| Crystal | Symmetry | System | Functional | Remark | Result |
|---|---|---|---|---|---|
| indium gallium oxide (amorphous, 2 In per 1 Ga) | - | O atom (of a hydroxyl; neighbours In at 2.13 Å (which has 5 O), In at 2.14 Å (6 O); H at 0.977 Å; 0.98 Å from the defect) at interstitial H (charge +1; as a hydroxyl; nearest metals In at 2.6 Å, In at 2.8 Å, In at 2.8 Å, Ga at 3.3 Å and In at 3.6 Å) | HSE06 ΔSCF on r2SCAN geometries | a learned potential made the glass; without the cell's charged background, about 0.2 eV higher per unit of positive charge | O 1s BE shift vs. mean O BE of the defect-free film 1.17 eV |
| [Cd(C₃H₂O₄)₂(H₂O)₃]²⁻ dissolved in water | - | octahedral, singlet, ligand bound by 3 carboxyl O; ligand, in any protonation state: malonate | ωB97M-V/SMD//B3LYP-D4 with no outer waters | - | highest occupied molecular orbital (HOMO) energy -9.507 eV; LUMO energy level (E_LUMO, potentially a diffuse state) 0.713 eV; solvation free energy (continuum model) -796.9 kJ mol⁻¹; total dipole moment (COM origin) 17.35 D |
| a shorted capacitor of wurtzite AlN (0001) between WSi2(110) electrodes | - | 8 cation planes thick, tetragonal WSi2 strained to fit the film, abrupt single-domain model, polarized from bottom to top, with one N moved from the film's outermost layer into the electrode at the bottom interface, one per 75 Å², neutral cell | r2SCAN+rVV10 | not checked against measurements; an electrode reconstructed | d(vacancy–nearest W) after relaxation 2.29 Å; d(vacancy–nearest Si) after relaxation 2.26 Å; d(vacancy–nearest N) after relaxation 2.92 Å; d(vacancy–nearest Al) after relaxation 1.90 Å; post-relaxation distance between the moved N and the closest W 1.95 Å; post-relaxation distance between the moved N and the closest Si 1.79 Å |
| Cl-substituted hexagonal La₂O₃(0001), initially bare, with 5.8 O per nm² each swapped for 2 Cl | - | periodic surface cell, 1.20 nm² in area | r2SCAN+rVV10 | a rebuilt layer, which a real surface needn't reach | mean QTAIM (Bader) atomic charge in the starting surface, surface La subsequently bonded to 2 added Cl 2.08 e; mean QTAIM (Bader) atomic charge of surface La in the modified surface, 2 added Cl attached 2.07 e; initial mean bond distance to back-bonded O neighbors, intact bonds, for surface La that takes up 2 added Cl 2.424 Å; d_bb(La–O), mean over intact back bonds, after modification, surface La bonded to 2 added Cl 2.346 Å |
| wurtzite AlN | P63mc | Mg on Al's site next to Si on Al's site, charge +1, spin 1/2, about C1 symmetry, nucleus: Al with 4 N at 1.86 to 1.91 Å, 1.91 Å from the atom with the most spin | HSE06 | the isotropic part lacks core polarization | smallest-magnitude principal value of the ²⁷Al hyperfine tensor -24.2 MHz; intermediate-magnitude principal value of the ²⁷Al hyperfine tensor -26.8 MHz; ²⁷Al principal hyperfine constant A_ii (largest in magnitude) -27.7 MHz |
| EtCOOH adsorbed on Si(111), with one H on each top Si atom | - | intact molecule, surface coverage 0.87 nm^-2 | r2SCAN+rVV10 | - | q_ads (Bader, net) -0.02 e; adsorbate-induced shift of the vacuum level -0.20 eV |
| Ir(111) surface with a (2×2) overlayer of O in fcc hollows at 0.25 ML coverage | - | band of the C-H stretch of CH2 bonded to two C (the 3rd highest in wavenumber of 3 such; one mode per cell) at the reacting site after the step Ru(EtCp)2 → C14H17Ru* + H* (Ru(EtCp)2 dissociates at a C-H bond of an ethyl's CH3), computational cell 1.0 nm² in area | rev-vdW-DF2 | such values missed their lab check in r2SCAN+rVV10; the product may have lower forms | ν̃_harm 2736 cm⁻¹ |
| V_O + N near the HfO₂/GaN(0001) interface | - | amorphous HfO₂ on GaN(0001) (Ga face), interface no. 1, 0.8 Å from the interface into the HfO₂ | TASK | one site in one model; includes a wider rearrangement of the stack; the same calculation in HSE06 missed its lab check | +3/+2 trap level above the GaN valence band edge 0.44 eV; +2/+1 trap level above the GaN valence band edge 0.35 eV; +1/-1 trap level above the GaN valence band edge 0.70 eV |
| dried amorphous SiO₂ substrate with exposed, strained silicon sites and 1.4 × 10¹⁴ free OH groups per cm² | - | surface O atom (bonded to 2 Si, and to Zr of the adsorbate; 0.6 Å below the adsorbate-free surface's top heavy atom) beside intact adsorbed Zr(NEtMe)4, surface concentration Γ = 0.69 nm⁻² | r2SCAN+rVV10 | one small patch, and a learned potential made the glass; the surface is metastable, as it has a lower form; at best metastable, as a reacted form is lower | minimum bond distance r_min(O–Si) 1.63 Å; maximum O–Si bond length 1.90 Å; r(O_surf–Zr_ads) 2.36 Å |
| reaction AlH3(N(CH3)3)* → AlH3* + N(CH3)3* on Al-terminated Al3Ti(110) precovered with 7.1 Br per nm² | - | slab area 1.4 × 10⁻¹⁴ cm² per cell | RPBE//rev-vdW-DF2 | the surface itself rearranges; the layer rearranges into a lower form than its reference; the search may have missed a lower arrangement of the layer; may include a further rebuilding of the surface; only an estimate, as no saddle converged | E_TS relative to the gas-phase reactant 1.44 eV; transition-state destabilization relative to the clean surface, both energies referenced to the gas (positive = less stable) 1.61 eV |
| gallium monophosphide (GaP) | - | O_P–Mg_Ga, charge -1, Cs symmetry, local vibrational mode: the 2nd highest of 3 | r2SCAN | - | fraction of the mode's kinetic energy localized on the defect's O atom 0.89; kinetic energy fraction of the mode localized on the larger contributor of the 2 Ga neighbors at 1.94 Å from the defect O 0.04; mode KE fraction on one Ga at 1.94 Å from defect O (lower of 2 values) 0.04; angular deviation from ⟨110⟩ of the motion of the oxygen atom in the defect 1 deg |
| HCO on the (110) surface of molybdenum precovered with 2.9 (CH₃)₃CN species per nm² | - | slab area 1.75 × 10⁻¹⁴ cm² per cell | r2SCAN+rVV10//rev-vdW-DF2 | the same calculation in rev-vdW-DF2 missed its lab check on clean surfaces | formation energy (gas-phase references: CH₄, H₂O, H₂) 0.68 eV |
| amorphous In-Ga oxide (In:Ga = 1:1) | - | O atom (bonded to 2 In and 1 Ga; 2.14 Å from the defect) at two interstitial H from a split H2 (charge 0; as one H on metal and a hydroxyl; the metals nearest to either H are In at 1.8 Å, Ga at 2.3 Å, In at 2.7 Å, In at 2.7 Å and In at 2.8 Å) | LAK on r2SCAN geometries | such values missed their lab check; a learned potential made the glass | ¹⁷O quadrupolar coupling constant C_Q 3.64 MHz |
| nickel disilicide (NiSi₂) | No. 225 | vacancy-mediated migration of Na, Si-substitutional, in a pair with V_Si, rich limits at Δμ_i = 0 or zero vacancy formation energy, whichever is reached first, without other compounds | optB86b-vdW on r2SCAN geometries | the same calculation in r2SCAN missed its lab check; diffusion in real samples may be far faster | activation energy of diffusion with equilibrium vacancies, Ni-rich 1.31 eV; activation energy of diffusion with equilibrium vacancies, Si-rich 1.80 eV |
| alpha-aluminum(III) oxide | No. 167 | point defect Ni_Al, total magnetization (μB): 0 for q = +1, 1 for q = 0 | HISS | such values missed their lab check | vertical transition energy for radiative electron capture, initial charge state +1 6.43 eV; vertical photoionization energy for electron emission from charge state 0 9.00 eV; vertical emission energy for radiative hole capture at charge state 0 0.44 eV; E_opt (vertical), hole photoionization to the valence band from charge +1 3.02 eV |
| bare NiAl(110) | - | ordered monolayer of the thiol C4H10S (R-SH → RS* + ½ H2, R = butyl) | r2SCAN+rVV10 on rev-vdW-DF2 geometries | this kind of calculation missed its lab check | energetically most favourable coverage on a per-molecule basis, of 3.46 and 4.33 4.33 molecules/nm² |
| Cd-substituted Ge (Fd-3m, dopant site fraction 3.12%, dopant density 1.4×10²¹ cm⁻³) | - | periodically repeated neutral dopants, lattice constants fixed at the undoped r2SCAN values, no SOC, L-point conduction band edge | LAK on r2SCAN geometries | not checked against measurements | ratio of free-hole concentration to dopant concentration 2 |
| TS3 of Si-Ge bond oxidation by aqueous H₂SO₅ in the SiH(OH)₂-GeH₃ model cluster of SiGe | - | 3 further explicit waters, etchant at 1 mol/L, its parts already together, multistep oxidation; at this point: Ge-O forms, Si-Ge breaks, O-O breaks and H transfer | B3LYP-D4/C-PCM | - | length of the Si–Ge bond to the leaving group 2.504 Å; magnitude of the imaginary vibrational frequency 486 cm⁻¹ |
| reaction intermediate for the protolytic cleavage Rh(CH₂CHCH₂)(CO)₂ + PH₃ → Rh(PH₂)(CO)₂ + CH₃CHCH₂ (gas phase) | - | spin singlet, Rh-C retained and Rh-P formed, other reacting bonds absent | ωB97X-D3(BJ) | - | entropy change from the isolated reactants at 298 K and 1 bar -150.0 J/(mol K); rhodium–hydrogen interatomic distance for the additional bond joining the reactants 1.56 Å; MBO(Rh–H) for the additional bond between reactants 1 and 2 0.81; Hirshfeld group charge Q of the atoms originating from the first reactant 0.26 e |
| reaction of adsorbed HCOOH with adsorbed O to give adsorbed HCOO and adsorbed OH on Ru(101̄5) pre-covered with 8.9 O atoms per nm² | - | slab area 1.35 × 10⁻¹⁴ cm² per cell | r2SCAN+rVV10//rev-vdW-DF2 | the same calculation in rev-vdW-DF2 missed its lab check on clean surfaces' barriers; the layer rearranges into a higher form than its reference, and a lower one may exist; the search may have missed a lower arrangement of the layer; a lower minimum lies just before the saddle | activation barrier with respect to the separately adsorbed reactants 0.00 eV |
| Pca2₁ HfO₂ with 6.25% Gd on cation sites, compensated by vacancies on 1.56% of O sites | - | biaxially strained (-1%) (111) film, single Hf₃₀Gd₂O₆₃ SQS, coherent polarization reversal, O-crossing path through Pbcm (cation planes traversed) | r2SCAN | not checked against measurements | energy barrier for polarization reversal 166.0 meV per formula unit; ΔE(reversed − initial), same dopant site occupancy 6.8 meV per formula unit; c-axis spontaneous polarization, half the polarization change on switching 67.4 μC/cm² |
| gallium zinc oxide (amorphous, 5 Ga per 1 Zn) | - | O atom (bonded to 1 Ga and 2 Zn; 2.73 Å from the defect) at interstitial H (charge -1; as H on metal; nearest metals Ga at 1.6 Å, Zn at 2.0 Å, Ga at 3.1 Å, Zn at 3.1 Å and Zn at 3.2 Å) | LAK on r2SCAN geometries | such values missed their lab check; a learned potential made the glass; usually not the lowest form at this charge; includes a lasting rearrangement of the glass | ¹⁷O quadrupolar coupling constant C_Q 5.19 MHz |
| nickel (Ni) | No. 225 | B-steps, running along a close-packed direction with triangular microfacets, on the (111) surface, no reconstruction, monolayer-high, from the (553) vicinal surface with 9.2 Å wide terraces | r2SCAN+rVV10 on rescaled PBEsol geometries | such dipoles came out smaller than the few measured ones | step dipole moment per repeat unit (positive when it reduces the work function) 0.158 D |
| bare β-Si3N4(0001) | - | reaction Ti(NMe2)4 → Ti(NMe2)3* + NMe2* (dissociative adsorption), simulation box cross-sectional area: 1.50 nm2 | r2SCAN+rVV10 | this method missed its lab check on barriers; a lower path may exist | ΔE‡ relative to the adsorbed reactants 0.93 eV; energy of the transition state with respect to the infinitely separated reactants -5.01 eV |
| Ti-doped Si₃Ge (P-4m2, 6.25% of Ge sites substituted, 7.5×10²⁰ cm⁻³) | - | ordered alloy, periodically repeated neutral dopants, lattice constants fixed at the undoped r2SCAN values, no SOC | HSE06 on r2SCAN geometries | not checked against measurements | E_c(0.33 of Γ→Z) − E_CBM in the undoped host 0.179 eV; doped-minus-undoped energy of the conduction valley at 0.33 of the way from Γ to Z relative to the conduction band edge -0.035 eV |
| Co substituting for Sc at the Σ5 (310)[001] symmetric tilt grain boundary in L12 Al3Sc | - | one solute atom per 1.06 nm² | r2SCAN | not checked against measurements; the solute relaxes over 1 Å off that site | solute segregation energy to the energetically preferred site from a substitutional site in bulk Al₃Sc (negative if bound) -1.58 eV |
| La/V co-substituted Pca2₁ ZrO₂ (La on 3.12% of cation sites, V on 3.12% of cation sites) | - | zero external stress, one Zr₃₀LaVO₆₄ SQS supercell, one domain, index 1 for the long axis and 3 for the polar axis, pointing along P relative to fluorite | LDA | not checked against measurements | e33 -2.20 C/m²; e31 -2.06 C/m²; e32 -2.07 C/m²; e15 -0.26 C/m²; e24 0.81 C/m² |
| monoclinic hafnium(IV) oxide | No. 14 | Y_Hf–Si_Hf, charge 0, spin 1/2, about C1 symmetry, nucleus: Hf with 7 O at 2.01 to 2.27 Å, 2.12 Å from the atom with the most spin | r2SCAN on HSE06 geometries | a lower, rearranged state exists | spin density integrated over the atom's Voronoi cell -0.013 electrons |
| interstitial O in amorphous In-Zn oxide (In:Zn = 1:5) | - | mean over sites | DD-PBE0 + transition-state theory with r2SCAN prefactors | a learned potential made the glass; not checked against measurements; it may sooner change its charge at most sites; a lower hop is often missed | log10 of the per-second rate at which the O–O bond moves to another pair of O by its lowest-barrier path, charge state 0, at 100 °C -5.7; log10 of the per-second rate at which the O–O bond moves to another pair of O by its lowest-barrier path, charge state 0, at 250 °C -0.3; log10 of the per-second rate at which the O–O bond moves to another pair of O by its lowest-barrier path, charge state 0, at 400 °C 2.7 |
| Si on Hf's site near the interface of monoclinic HfO2(001) on amorphous SiO2 | - | 3.9 Å into the monoclinic HfO2 from interface 1, at a site bonded to 7 O, Fermi level at the VBM of monoclinic HfO2, against Si and hcp Hf | HISS | one site in one model; includes a wider rearrangement of the stack; a hybrid's energy for a metal is a doubtful reference; not checked against measurements | ΔH_f (q = +2) 0.17 eV; ΔH_f (q = +1) 2.41 eV |
| SiO₂/Si(111) stack | - | O atom (bonded to 2 Si at 1.63 to 1.66 Å with an angle of 137°; 3.3 Å from the defect's centre; 0.8 Å into the amorphous SiO2 from the interface) at interstitial H (charge 0; spin moment 1 μB; 2.0 Å into the amorphous SiO2 from the interface) in a stack | PBEsol ΔSCF on HSE06 geometries | atoms' shifts narrowly missed their lab check; one small model of the interface; the mean of any spin-split line; a bond of the stack has broken | XPS binding-energy shift of O 1s from the same atom's defect-free value 0.01 eV |
| cubic (zinc-blende) ZnS(110) with H₂S adsorbed two-thirds molecularly and one-third dissociatively as SH and H, at one molecule per surface Zn site | - | band of the S-H stretch of weakly hydrogen-bonded SH bonded to three Zn (2 modes per cell), computational cell 1.2 nm² in area | PBEsol | - | average interatomic distance in the bonds that stretch 1.369 Å |